According to r²SCAN, Zn₂LuNaF₈ (I422) has an effective mass of electrons in the (001) plane of 0.57 m_e and an electron effective mass along the c axis of 0.54 m_e. At the r2SCAN+rVV10 level, PdLa₆Cl₁₁ (C2/m) shows a me* at 2° from c of 0.75 m_e, a me* at 2° from the (100) plane normal of 6.4 m_e and an electron effective mass along b of 9.8 m_e. At the r2SCAN+rVV10 level, YNaK₂Br₆ (P2₁/c) shows an electron effective mass along b of 6.9 m_e, a me* (12° from c*) of 11 m_e and an electron effective mass me* at 12° from a of 13 m_e. According to r2SCAN+rVV10, C₁₂H₁₄O₂ (P1̄) has a me* at 7° from the (010) plane normal of 2.8 m_e, an electron effective mass me* at 4° from a of 8.1 m_e and a me* (5° from c*) of 14 m_e. At the r2SCAN+rVV10 level, GaCdSbSe (R3m) shows an effective mass of electrons in the (001) plane of 0.070 m_e and an electron effective mass along the c axis of 0.073 m_e. According to r2SCAN+rVV10, C11H19N4O4P (P-1) has a conduction-band effective mass at 6° to the b direction of 10 m_e. According to r2SCAN+rVV10, C₂₀H₂₀N₆NiO₁₀ (P1̄) has a me* at 10° from the (100) plane normal of 4.5 m_e and a conduction-band effective mass at 10° to the b direction of 10 m_e. According to r²SCAN, LiCm(CN₂)₂ (P2₁/m) has an electron effective mass along b of 3.4 m_e, an electron effective mass at 7° from [101] of 15 m_e and an electron effective mass me* at 26° from a of 28 m_e. At the r²SCAN level, UPm₂O₆ (Immm) shows a me*[100] of 1.4 m_e and an electron effective mass along b of 34 m_e. According to r2SCAN+rVV10, TlBeBr3 (C2/m) has a me*[100] of 0.38 m_e, an electron effective mass along b of 0.51 m_e and a conduction-band effective mass normal to the (001) plane of 0.89 m_e. At the r2SCAN+U level, CrMn₂Tl₃F₉ (C2/m) shows an electron effective mass along b of 0.41 m_e, an electron effective mass at 22° from [101] of 0.42 m_e and an electron effective mass at 2° from [101̄] of 0.80 m_e. At the r2SCAN+rVV10 level, TaRb₂I₂Br₄ (Fmmm) shows an electron effective mass along the c axis of 0.70 m_e and a me*[100] of 0.91 m_e. At the r²SCAN level, high-pressure spodumene (AlLiSi₂O₆) shows an electron effective mass along b of 0.46 m_e, a me* (23° from c*) of 0.47 m_e and an electron effective mass at 3° from [101̄] of 0.49 m_e. According to r²SCAN, Bi₉Si₆O₂₆ (P1) has a me* at 3° from c of 2.4 m_e, a me* at 7° from the (010) plane normal of 18 m_e and an electron effective mass me* at 6° from a of 19 m_e. According to r²SCAN, Cu4MnSi2S7 (C2) has a me* at 4° from c of 3.4 m_e, a me* at 4° from the (100) plane normal of 15 m_e and an electron effective mass along b of 20 m_e. At the r2SCAN+rVV10 level, C11H9N3O2 (P21) shows a me*[100] of 6.2 m_e. According to r²SCAN, AlZn₂O₂N (Cmc2₁) has a me*[100] of 0.28 m_e, an electron effective mass along the c axis of 0.29 m_e and an electron effective mass along b of 0.29 m_e. At the r2SCAN+rVV10 level, NbRb₃Te₃Se (R3m) shows an effective mass of electrons in the (001) plane of 0.94 m_e and an electron effective mass along the c axis of 1.8 m_e. According to r²SCAN, AgFeS2 (I-42d) has an effective mass of electrons in the (001) plane of 1.9 m_e and an electron effective mass along the c axis of 0.98 m_e. At the r²SCAN level, TaNaO₂ (P6₃/mmc) shows an effective mass of electrons in the (001) plane of 2.0 m_e and an electron effective mass along the c axis of 0.80 m_e. At the r2SCAN+rVV10 level, C18H16ClNO (P21) shows a me*[100] of 1.5 m_e and an electron effective mass along b of 1.7 m_e. At the r²SCAN level, HgCuSrF₆ (C2) shows an electron effective mass me* at 2° from a of 24 m_e and an electron effective mass along b of 41 m_e. According to r2SCAN+U, cryolite-type trisodium hexafluorochromate has an electron effective mass along b of 13 m_e, a me* at 10° from c of 17 m_e and a me* at 10° from the (100) plane normal of 22 m_e. According to r2SCAN+rVV10, (NH₄)₃Zr₂(SO₄)F₉·2H₂O (C2/m) has an electron effective mass along b of 32 m_e and a me*[100] of 42 m_e. At the r²SCAN level, HfRaF₆ (R3̄m) shows an effective mass of electrons in the (001) plane of 0.82 m_e and an electron effective mass along the c axis of 0.62 m_e. According to r2SCAN+rVV10, TlOsO3 (R-3) has an effective mass of electrons in the (001) plane of 6.6 m_e and an electron effective mass along the c axis of 4.5 m_e. According to r2SCAN+U, V₃Zn₂O₈ (P6₃mc) has an effective mass of electrons in the (001) plane of 3.0 m_e. At the r2SCAN+U+rVV10 level, Co₂KSbCl₈ (R3̄) shows an effective mass of electrons in the (001) plane of 7.8 m_e. At the r²SCAN level, Ga₂Ca₃As₄ (C2/c) shows an electron effective mass along b of 0.38 m_e, a me* (⊥ bc) of 0.50 m_e and an electron effective mass along the c axis of 0.61 m_e. At the r²SCAN level, potassium yttrium borohydride (KY(BH₄)₄) (Cmcm) shows a me*[100] of 1.2 m_e, an electron effective mass along b of 1.4 m_e and an electron effective mass along the c axis of 3.1 m_e. According to r2SCAN+rVV10, Sn₂In₂RbCl₇ (Imm2) has an electron effective mass along the c axis of 1.2 m_e, an electron effective mass along b of 1.7 m_e and a me*[100] of 2.7 m_e. At the r²SCAN level, Pt₂RaS₄ (P2₁/m) shows a me* at 3° from the (100) plane normal of 0.51 m_e, a me* at 3° from c of 1.7 m_e and an electron effective mass along b of 4.2 m_e.